Simulation summary

ordered GaSb0.75As0.25 (#215) by revPBE (remark: doubtful) → density of states within about 0.2 eV of the Fermi level 0.017 states/eV per atom
AlN3ScY (#44), (010) in-plane biaxial strain of -3% by PBEsol → lattice constant a 3.048 Å, lattice constant b 4.733 Å, lattice constant c 9.158 Å, density 5.099 g/cm³, mean distance to the nearest neighbour 2.092 Å, shortest distance from Sc to its first shell of neighbours 2.095 Å
GeMg2O6Ti (#146), under 20 GPa by r2SCAN → change in volume -8.573 %
BiMn7O12 (Cm) by r2SCAN → largest spin moment on one atom 3.930 μB
LuO3Y (#156) by HSE06@PBE → computed band gap 6.18 eV
Cd4S5SeZn2 (#156) by MACE-MPA-0+D3(BJ) (machine-learned potential) → elastic constant C44 9.90 GPa, Poisson's ratio (Hill average) 0.384, longitudinal speed of sound in a polycrystal 4.039 km/s, transverse speed of sound in a polycrystal 1.752 km/s, elastic Debye temperature 204.8 K
α-tantalum hemicarbide (#164), +2% biaxial strain parallel to (0001), zero out-of-plane strain by SevenNet-0 (machine-learned potential) → energy relative to the unstrained cell 17.30 meV/atom, mean in-plane stress, positive in tension 9.531 GPa
LiAuCu (Imma) by LDA → density of states within about 0.2 eV of the Fermi level 0.297 states/eV per atom
pyrochlore yttrium hafnate (#227), under 4 GPa by SevenNet-0 (machine-learned potential) → volume 13.0 Å³ per atom
AgI2Rb (#164), under 1 GPa by WC → volume 34.7 Å³ per atom
NaLiB2F8 (Amm2), +1% biaxial strain in the (010) plane by PBEsol → lattice constant a 6.654 Å, lattice constant b 6.488 Å, lattice constant c 6.401 Å, density 2.446 g/cm³, mean distance to the nearest neighbour 1.534 Å, shortest distance from B to its first shell of neighbours 1.401 Å
Pb2SSe (Pmm2) by PBE → volume 28.8 Å³ per atom
hexagonal Ge2Sb2Te5 (P-3m1), +3.6% shear strain between [11-20] and [0001] by PBE0@PBE (remark: doubtful: the k-points may have missed a band edge, or a crossing of bands) → computed band gap 1.00 eV [measured: unstrained Ge2Sb2Te5 (hexagonal, P-3m1): optical gap = 0.5 eV]
CaO6PbTi2 (#25) by MACE-MPA-0 (machine-learned potential) (remark: doubtful: it relaxed to a cell whose proportions differ from the given one's by over 8%; without LO-TO splitting) → highest zone-center phonon frequency 772 cm⁻¹
BiSbTe3 (#5) by LDA → volume 31.9 Å³ per atom
PbGe7 (P3m1), +3.6% uniaxial strain along [1-100] by PBE → density of states within about 0.2 eV of the Fermi level 0.148 states/eV per atom, uniaxial stress, positive in tension 2.837 GPa